Computed values

r2SCAN+rVV10 gives the (10-17) surface of Ba2SeS in R-3m (ending in half a plane of S over Ba, from the bulk band edges) an EA of 2.43 eV.

DFT-r2SCAN predicts that the (210) face of cubic ordered In0.75Al0.25P in P-43m (P termination above InAl, from the bulk band edges) has an EA of 3.57 eV.

r2SCAN+U predicts that the (110) face of cubic Ba2FeTaO6 (barium iron tantalate) in Fm-3m (half a layer of O termination above Ba2FeTaO2, from the bulk band edges) has an EA of 3.91 eV.

r2SCAN+U+rVV10 predicts that the (105) surface of Ca3Fe2O5Cl2 in I4/mmm (ending in half a plane of Ca over O, from the bulk band edges) has an EA of 2.14 eV.

DFT-r2SCAN gives the (001) face of tetragonal ordered SrZr0.25Ti0.75O3 in P4/mmm (TiO2 termination above SrO and ZrO2, from the bulk band edges) an EA of 4.14 eV.

DFT-r2SCAN gives the (111) face of full-Heusler TiRu2Si (Ti termination above Ru, from the bulk band edges) an EA of 2.74 eV.

DFT-HSE06 gives the (101) surface of Ti3Pt4Bi2Sb2 in I-42m (ending in Pt over Sb, from the bulk band edges) an EA of 3.85 eV.

DFT-r2SCAN gives the (10-1) face of monoclinic lanthanum disulfide (La termination above S, from the bulk band edges) an EA of 3.71 eV.

DFT-HSE06 predicts that the (010) face of fluoro-tremolite Mg5Ca2Si8O22F2 (half a layer of O termination above Ca, from the bulk band edges) has an EA of 1.53 eV.

r2SCAN+rVV10 predicts that the (10-10) surface of Cd2SeS in P3m1 (ending in CdSe over CdS, from the bulk band edges) has an EA of 4.94 eV.

DFT-r2SCAN predicts that the (010) face of α-gadolinium metaborate (2 B termination above 2 O, from the bulk band edges) has an EA of 3.08 eV.

DFT-HSE06 gives the (100) surface of zinc-blende CdTe in F-43m (ending in half a plane of Cd over Te, from the bulk band edges) an EA of 3.96 eV. Experiment gives CdTe (F-43m) an electron affinity of 4.4 eV (approximate value).

DFT-r2SCAN gives the (210) surface of GeF3 in Fm-3m (ending in F over F and Ge2F2, from the bulk band edges) an EA of 4.07 eV.

DFT-r2SCAN predicts that the (010) face of monoclinic GaZnCuSe3 in Cm (GaZnCuSe3 termination above GaZnCuSe3, from the bulk band edges) has an EA of 4.45 eV.

DFT-HSE06 gives the (11-20) face of rhombohedral AlCdAsSe in R3m (AlCdAsSe termination above AlCdAsSe, from the bulk band edges) an EA of 3.92 eV.

DFT-HSE06 gives the (-111) face of triclinic C14H20CoCuN4O12 in P-1 (H termination above H and O, from the bulk band edges) an EA of 3.12 eV.